Computed values

One impact of a neutral 8 eV He atom on adsorbate-free W(100) (incident along the normal, on a line that passes 1.86 Å from W at the top and 1.99 Å from W at the top, slab at 0 K) was studied in r2SCAN molecular dynamics (remark: one trajectory, not a mean), where its maximum He penetration depth (measured from the highest target atom, negative above it) equals 0.66 angstrom, its minimum over time of the distance from the projectile to the nearest W atom equals 1.46 angstrom and its largest kinetic energy acquired by a recoiling W atom of the target equals 0.31 eV.
the gas-phase reaction Ta(NEt)(OtBu)3 → Ta(NEt)(OtBu)2 + OtBu was studied in PBE0-D3(BJ), where its r(Ta-O), leaving ligand, reactant geometry equals 1.895 angstrom, its summed Wiberg-Mayer bond order to the departing ligand equals 0.94, its relaxed force constant of the dissociating bond equals 393 N/m, its total Bader charge of the departing ligand in the reactant complex equals -0.61 e and its electronic dissociation energy with fragments kept at their geometries in the reactant equals 507 kJ mol⁻¹.
Within r2SCAN, an In atom (bonded to 5 O; 3.60 Å from the defect) at an O vacancy (charge 0; the missing O was bonded to 2 Ga and 1 Zn; nearest metals Ga at 2.1 Å, Ga at 2.4 Å, Zn at 2.6 Å, In at 3.6 Å and In at 3.6 Å) in low-density non-crystalline InGaZnO4 (mass density 4.75 g/cm³) (remark: such values missed their lab check, which had only other elements; a learned potential made the glass) is found to have a ¹¹⁵In quadrupole coupling C_Q (eQV_zz/h) of 284 MHz and an EFG tensor asymmetry of 0.81.
Within PBEsol on r2SCAN+rVV10 geometries, TiO2:In,P (rutile, 1 In_Ti + 1 P_Ti in 8 f.u.) (minimum-energy configuration among those examined, no residual stress, sp. gr. Cm, rutile parent-cell axes (a ≤ b)) (remark: not checked against measurements) is found to have an average Born effective charge of Ti along the a axis of 5.44 e, a mean Born charge of titanium in the b direction of 5.44 e, an average Born effective charge of Ti along the c axis of 7.10 e, an average Born effective charge of P along the a axis of 5.12 e, a mean Born charge of phosphorus in the b direction of 5.12 e and an average Born effective charge of P along the c axis of 5.45 e.
Within CCSD(T)//ωB97X-D3(BJ), the gas-phase dissociation BCl(OtBu) → BCl + OtBu (remark: not checked against measurements) is found to have a bond dissociation energy (BDE) at 0 K of 4.13 eV.
Within transition-state theory on HSE06-D3(BJ)//r2SCAN+rVV10, the reaction Ru(tmm)(CO)3 → Ru(tmm)(CO)2* + CO (Ru(tmm)(CO)3 = tricarbonyl(trimethylenemethane)ruthenium) on amorphous Al2O3 with 7.2 × 10¹⁴ F atoms/cm² (at a gas pressure of 10 Pa, in a 1.11 nm² simulation cell) (remark: r2SCAN+rVV10 missed its lab check on sticking probabilities; one patch of a glass that a learned potential made; the slab has a lower form) is found to have an Arrhenius activation energy Ea with the adsorbed state as initial state, T = 250 °C of 1.72 eV, a log10[k(250 °C)/s⁻¹] for the adsorbed precursor state reacting of -3.5, a log10 of the reverse rate constant in s⁻¹ at 250 °C of 10.1 and a log10 of the reaction probability at 250 °C of -11.6.
N on S's site in free-standing monolayer MoS2 (2H) under 2% biaxial tension was studied in rev-vdW-DF2 (remark: such values missed their lab check), where its donor level (+/0) above Ev equals -0.11 eV, its donor level (+/0) below Ec equals 1.42 eV, its vacuum-aligned ε(+1/0) equals -6.17 eV, its acceptor level (0/−) above Ev equals 0.78 eV, its acceptor level (0/−) below Ec equals 0.53 eV and its vacuum-aligned ε(0/-1) equals -5.27 eV.
Within r2SCAN+rVV10, a surface Si atom (bonded to H and 2 Si, and to C of the adsorbate; 1.4 Å below the adsorbate-free surface's top heavy atom) beside reacted EtCOOH (inserted into a surface Si-Si bond) on Si(100)-2×1 surface saturated with H–Si–Si–OH dimers, all oriented the same way within a row (surface concentration Γ = 0.85 nm⁻²) (remark: other products may be lower) is found to have a Si–H bond length of 1.50 angstrom, a d_min(Si–Si) of 2.35 angstrom, a maximum Si–Si bond length of 2.37 angstrom and a distance from surface Si to the bonded C atom of the adsorbate of 1.98 angstrom.
Within RPBE//rev-vdW-DF2, the reaction cyclo[C(CH2CH3)CH2CHCHCHCH]* → PhEt* + H* on Mo(110) (PhEt: ethylbenzene) (remark: not checked against measurements) is found to have a surface reaction energy ΔE, each adsorbate in its own cell of -1.03 eV.
Within HSE06 + Boltzmann transport with a constant relaxation time, Pt2YSi [#62] (r2SCAN-relaxed structure, c < b < a) (remark: the same calculation in r2SCAN missed its lab check on Hall coefficients for a constant mean free path) is found to have an initial slope dρ_H/dB of the ordinary Hall resistivity for B ∥ a at 295 K (negative if electron-like) of -6.38 ×10⁻¹⁰ m³/C, an ordinary RH (B ∥ b, B → 0, 295 K) of -4.38 ×10⁻¹⁰ m³/C, a RH (ordinary, B → 0, B ∥ c, T = 295 K, negative if electron-like) of -5.33 ×10⁻¹⁰ m³/C and a direction-averaged ordinary low-field Hall coefficient RH at 295 K (negative for electrons) of -5.37 ×10⁻¹⁰ m³/C.
Within transition-state theory on r2SCAN+rVV10, the reaction Ru(PhEt)(Et-chd) → Ru(PhEt)* + Et-chd (Ru(PhEt)(Et-chd) = (1-ethyl-1,4-cyclohexadiene)(ethylbenzene)ruthenium) at a full inhibitor layer of acetic acid (bound by AcOH + NH2* → C2H3O2* + NH3; 4.3 per nm²), less one molecule per cell, on NH2/NH-terminated amorphous Si3N4 (4.3 NH2/nm², 4.3 NH/nm²) (at a gas pressure of 10 Pa, in a 1.16 nm² simulation cell) (remark: not checked against measurements; crowded by its periodic images; from a constrained structure, not a true saddle; its edge-sharing tetrahedra may be unusually reactive; one patch of a glass that a learned potential made; the slab has a lower form; with estimated vibrations) is found to have an Arrhenius activation energy Ea with the adsorbed state as initial state, T = 250 °C of 1.94 eV, a log10 of the pre-exponential factor for the reaction from the adsorbed state in s⁻¹ at 250 °C of 16.0 and a log10[k(250 °C)/s⁻¹] for the adsorbed precursor state reacting of -2.7.
Within RPA@PBEsol//r2SCAN+rVV10, the reaction H(surface) + HI(g) → I(surface) + H2(g) on Ge(111), with one H on each top Ge atom, after replacing 2.4 H per nm² by I (1.25 nm² cell) (remark: r2SCAN+rVV10 missed its lab check on metals) is found to have a mean energy change of the reaction on going from zero to this coverage of -1.06 eV.
gaseous MoCp2Cl (name: chlorobis(cyclopentadienyl)molybdenum) was studied in ωB97X-D3(BJ), where its Hirshfeld charge of the molybdenum atom equals 0.41 e, its Hirshfeld (stockholder) charge per cyclopentadienyl fragment equals -0.03 e, its Hirshfeld charge of the chlorine atom equals -0.34 e, its Hirshfeld spin population on the Mo atom equals 0.76, its Hirshfeld spin population on each cyclopentadienyl ligand equals 0.07 and its Hirshfeld spin population on the Cl atom equals 0.09.
Trimethylaluminium adsorbed on a full inhibitor layer of butanethiol (bound by BuSH → C4H9S* + ½ H2; 6.1 per nm²), less one molecule per cell, on Cu(111) (clean surface) (1.48 nm² periodic slab model) was studied in transition-state theory on optB88-vdW//r2SCAN+rVV10 (remark: not checked against measurements; with estimated vibrations), where its Arrhenius activation energy for molecular desorption (250 °C) equals 0.55 eV, its 150 °C rate constant for desorption as the intact molecule, as log10(k/s⁻¹) equals 10.8, its 250 °C rate constant for desorption as the intact molecule, as log10(k/s⁻¹) equals 12.1 and its 350 °C rate constant for desorption as the intact molecule, as log10(k/s⁻¹) equals 12.9.
Within r2SCAN on r2SCAN+rVV10 geometries, the reaction Si-CH3 + H2 → Si-H + CH4 of one molecule with one Si-CH3 bond in a-SiCN:H (39 at.% H, Si36N22C28H54) (one representative reaction site, r(Si–C) = 1.87 Å, first shell of attacked Si: 1 H + 3 C, of leaving C: 3 H + 1 Si, at 105°, 113° and 114° from the C–Si bond) (remark: not checked against measurements; the glass is a bond-switching model) is found to have an energy of the unreacted molecule adjacent to the bond vs. the isolated molecule and guest-free glass of -0.05 eV.
Within r2SCAN+rVV10, the etch step *ZrF4 + HCl(g) → *ZrF4-Cl + H (on 1 O) (HCl splitting its H-Cl bond) on fluorinated monoclinic ZrO2(-111), with 18.0 F per nm² (at a site with one Zr that starts bonded to O at 1.97, O at 1.99, O at 2.24, F at 2.02, F at 2.07, F at 2.16 and F at 2.36 Å, 1.33 nm² cell) (remark: not checked against measurements; a lower path may exist; the product is barely a minimum; the saddle may be that of another motion; the surface is metastable, as it has a lower form) is found to have a ΔE‡_rev of 0.01 eV.
Within r2SCAN+rVV10, trisilylamine adsorbed on fluorinated monoclinic HfO2(-111), with 18.3 F per nm² (intact molecule, surface coverage 0.76 nm^-2) (remark: the surface is metastable, as it has a lower form; a bond of the surface opens) is found to have a Bader charge on the adsorbate (net, positive for electron loss) of 0.14 e and a vacuum-level change caused by the adsorbate of -0.37 eV.
Within r2SCAN, S substituting for Mo at the (112)[1-10] symmetric tilt grain boundary in C11b MoSi2 (1.22 solute atoms per nm²) (remark: not checked against measurements) is found to have a segregation energy relative to the equivalent site in bulk MoSi2 (negative if bound), most stable site of -2.14 eV.
the decomposition of surface-bound CH3CH(CH3)C(CH3)CH3 to surface-bound CH3C(CH3)C(CH3)CH3 and hydrogen adatom on Ru(0001) was studied in r2SCAN+rVV10//rev-vdW-DF2 (remark: not checked against measurements), where its surface reaction energy ΔE, each adsorbate in its own cell equals -0.60 eV.
A Ga atom (bonded to 4 O; 3.98 Å from the defect) at an O vacancy (charge +2; the missing O was bonded to 1 In, 1 Ga and 1 Zn; nearest metals In at 2.3 Å, Zn at 2.5 Å, Ga at 2.7 Å, In at 3.4 Å and In at 3.5 Å) in amorphous indium gallium zinc oxide with an atomic ratio of In:Ga:Zn = 1:1:4 was studied in LAK on r2SCAN geometries (remark: such values missed their lab check; a learned potential made the glass), where its ⁷¹Ga C_Q equals 9.6 MHz.
Within HISS, interstitial H in amorphous In-Ga-Zn-O with an In:Ga:Zn atomic ratio of 2:2:1 (Fermi energy at EC, chemical potential set by ½H2) (remark: a learned potential made the glass; not checked against measurements) is found to have a σ of the defect formation energy E^f over all sampled sites for q = +1 of 0.28 eV and a σ(E_form) over sites (q = -1, hydride only at q = -1) of 0.44 eV.
Within r2SCAN with spin–orbit coupling + Boltzmann transport with a constant mean free path, Au2Bi [Fd-3m] (r2SCAN structure) (remark: not checked against measurements) is found to have a transverse ordinary magnetoresistance Δρ/ρ0 (three-axis mean, B × mean free path = 100 T·nm) of 1.5 %, a transverse ordinary magnetoresistance Δρ/ρ0 (three-axis mean, B × mean free path = 1000 T·nm) of 64 %, an orbital LMR at B × MFP = 100 T nm (mean of three axes) of 0.37 % and an orbital LMR at B × MFP = 1000 T nm (mean of three axes) of 9.6 %.
Within rev-vdW-DF2, the decomposition CH3N* → CH2N* + H* over Ni-terminated δ-Ni2Si(100), indexed with b < a < c is found to have a r(C···H) of the scissile bond in the transition structure of 1.69 angstrom, a transition-state imaginary-mode wavenumber with immobile slab atoms, sign dropped of 667 cm^-1, a net Bader charge of the adsorbate at the transition state of -1.01 e and a zero-point vibrational energy correction to the forward reaction barrier of -0.14 eV.
lanthanum substituted on the hafnium site at the 180° domain wall on (010) in ferroelectric Pca2_1 HfO2 (with the tetragonal pattern kept and the polar layers in register, at -1% biaxial strain across the polar axis, charge -1, defect at (0, 0, 0) of the non-polar parent's cell, one defect per 53 Å² of wall, wall moving with oxygen staying in its cation tetrahedron) was studied in LDA on r2SCAN+rVV10 geometries (remark: not checked against measurements; the wall slides freely from some places; no true barrier, as the top lies below an end in this method; uncorrected for its images' field, which can attract the wall), where its activation energy for the domain wall to step through the defect (easier direction) equals -0.009 eV and its migration barrier for the domain-wall step through the defect, harder direction equals 0.583 eV.
Mn on Ga's site in α-Ga2O3 [R-3c] was studied in HSE06 (remark: a charge may not be stable; the carriers may be the host's own; this method missed its lab check), where its most positive stable charge state equals 2 e.
An O atom (bonded to 2 In, 1 Ga and 1 Zn; 3.90 Å from the defect) at interstitial H (charge -1; as a hydroxyl; nearest metals Zn at 2.5 Å, Ga at 2.5 Å, Zn at 2.5 Å, In at 2.6 Å and In at 2.8 Å) in amorphous indium gallium zinc oxide with an atomic ratio of In:Ga:Zn = 3:1:1 was studied in r2SCAN (remark: such values missed their lab check; a learned potential made the glass; it may ionize in a larger cell; metals trap two of the electrons, and in HSE06 such forms are almost never as stable as charge +1; includes a lasting rearrangement of the glass), where its ¹⁷O QCC (C_Q) equals -2.03 MHz and its EFG tensor asymmetry equals 0.27.
gaseous MoHF⁺ (cation of: fluorohydridomolybdenum) was studied in ωB97M-V//ωB97X-D3(BJ), where its ground-state multiplicity equals 4.
the gas-phase ion-pair formation e⁻ + GaMe2(CF3) → GaMe(CF3)⁺ + CH3⁻ + e⁻ was studied in B2GP-PLYP-D3(BJ)//ωB97X-D3(BJ) (remark: not checked against measurements), where its 0 K thermochemical threshold energy equals 10.26 eV.
the gas-phase reaction ZrEt3 → ZrEt2 + Et was studied in r2SCAN-D4//PBE0-D3(BJ) (remark: not checked against measurements; a ground state's spin is unsure), where its reaction enthalpy for bond cleavage at 298 K equals 241.9 kJ mol⁻¹.
Within B2GP-PLYP-D3(BJ)//ωB97X-D3(BJ), neutral loss of SiH3 on electron ionization of gas-phase Sc(SiH3)3 (giving rearranged Sc(SiH3)2⁺ + 2e⁻) (remark: not checked against measurements) is found to have a 0 K thermochemical threshold energy of 8.48 eV.
An O(i) center in 4H-silicon carbide [#186] (4H polytype, charge -1, spin 1/2, about Cs symmetry, nucleus: C with 4 Si at 1.89 to 1.90 Å, 3.52 Å from the atom with the most spin, mean of 2 alike) was studied in r2SCAN on HSE06 geometries (remark: this charge is never the stable one; probably depends on the cell's size; in a test radical the isotropic part was over 25% off the all-electron value), where its isotropic HFCC for ¹³C equals 39.1 MHz and its dipolar part of the ¹³C hyperfine interaction, (A∥ − A_iso)/2 equals 0.13 MHz.
Within PBE0-D3(BJ)//ωB97X-D3(BJ), the reactant complex of the gas-phase oxidative addition Ir(acac)(CO) + HCl → IrH(acac)Cl(CO) (singlet; acac: acetylacetonate) (remark: not checked against measurements) is found to have a 298 K enthalpy referenced to the isolated reactants of -101.7 kJ mol⁻¹.